Computed values

- clean amorphous Al2O3 surface, B atom (bonded to 3 Cl, and to O of the surface) of intact adsorbed BCl3, surface concentration Γ = 0.90 nm⁻²: r²SCAN+rVV10 (remark: one small patch, and a learned potential made the glass; at best metastable, as a reacted form is lower; a bond of the surface opens) shortest B–Cl bond length 1.79 angstrom, maximum bond distance r_max(B–Cl) 1.97 angstrom, B–O bond length to the surface 1.43 angstrom, vertical distance above the highest heavy atom of the adsorbate-free surface 1.1 angstrom